DFT results

We ran HSE06 on the neutral O vacancy (site 2 of 2) in Sc₂GaAlO₆ (R3) (40-atom host supercell) and found that its theoretical largest energy gap near the Fermi level is 3.240 eV and its theoretical ε(lowest unoccupied) − ε(highest occupied) is 3.240 eV.
We ran HSE03 on ordered GeS₀.₅Te₀.₅ (Cm) and found that its theoretical largest energy gap near the Fermi level is 0.644 eV and its theoretical ε(lowest unoccupied) − ε(highest occupied) is 0.644 eV.